Calculated properties

At the PET-OMAD-S (machine-learned potential) level, LiIn2SbTe2 (I-4m2) ((110) in-plane biaxial strain of -1.5%) shows a lowest optical phonon at the zone centre (negative if imaginary) of 34.37 cm⁻¹.
At the r2SCAN-L level, InGaN2 (P3m1) (uniaxial strain ε = -1% along [0001]) shows a volume of 13.5 Å³/atom.
At the LAK level, YCuGa5 (P4/mmm) (remark: doubtful: it includes the strain energy of another functional's geometry) shows a formation energy of -0.30 eV/atom.
According to HSE, rock-salt magnesium selenide (Fm-3m) ((001) in-plane biaxial strain of -1%) has a computed band gap of 2.60 eV. Experimentally, unstrained MgSe (zincblende, F-43m) has a band gap of 4.0 eV.
At the r2SCAN+SOC level, CsKBr2 (R-3m) (under 1 GPa) shows a computed band gap of 4.90 eV.
At the DFT-LDA level, Ag2HgGeTe4 (I-4) ((001) in-plane biaxial strain of -1.5%) shows a volume of 30.1 Å³/atom.
According to DD-PBE0, chlorofluoromethane (P21) (under 2 GPa) has a computed band gap of 10.45 eV.
According to HISS, MgCoGe (P4/nmm) (+1.5% biaxial strain in the (001) plane) (remark: without LO-TO splitting) has a highest zone-center phonon frequency of 306 cm-1.
At the r2SCANh level, HgZn2CdSSe3 (Cm) shows a computed smallest direct gap of 1.320 eV.
At the SevenNet-l3i5 (machine-learned potential) level, LaBiAl2O6 (R3) shows a volume of 11.2 Å³/atom.
At the sX-LDA level, HfZrPtSe6 (P3m1) ((0001) in-plane biaxial strain of -1%) (remark: doubtful: the gap is so narrow that the bands may be crossed or inverted) shows a computed band gap of 0.09 eV.
At the rSCAN level, LaAlCO (R-3m) (remark: doubtful: it includes the strain energy of another functional's geometry) shows a formation energy of -1.67 eV/atom.